Calculated properties

SiO$_2$ (space group P3$_1$21, no. 152), α-quartz structure, in shear on (01-11) along [2-1-10], other stresses relaxed by DFT-r2SCAN (remark: the indices depend on the axes' setting, which may be turned 180° about c from the usual one) → interatomic distance of the most elongated Si-O neighbor pair at 35% applied shear strain 1.703 Å
fcc Ir(111)/rocksalt ZrN(001)/fcc Ir(111) heterostructure with a ZrN thickness of 4 atomic planes, listed from the bottom up, matched at 5:3:5 surface cells, strained by up to 1.8%, each crystal's close-packed rows turned from the last one's by 14° then 14°, the two leads aligned by DFT-r2SCAN (remark: an idealized interface) → ZrN/upper Ir interfacial interlayer spacing 2.69 Å, minimum N-Ir distance at the interface between the ZrN and the upper Ir 3.20 Å, minimum Zr-Ir distance at the interface between the ZrN and the upper Ir 2.69 Å